DFT results

According to HSE06-D3(BJ)//r2SCAN+rVV10 with a ωB97M-V cluster correction, the etch step (*O)3Si(CH3) + OH(g) → (*O)3Si(CH2•) + H2O(g) (OH• taking H) on α-cristobalite SiO2(101) with 4.9 single silanols per nm² (1.63 nm² cell) (remark: not checked against measurements) has a ΔE_ads prior to reaction (< 0 when bound) of -0.45 eV, an energy of reaction for infinitely separated reactants and products of -0.63 eV, a reaction energy ΔE_r (free reactants to adsorbed products, desorption excluded) of -1.25 eV and a desorption energy of the gas-phase product of 0.62 eV.